Calculated properties

According to GFN1-xTB (tight binding), ZrSnPt₃Se₁₀ (#156) (remark: doubtful: it relaxed to a cell whose proportions differ from the given one's by over 8%) has a volume of 20.0 Å³ per atom.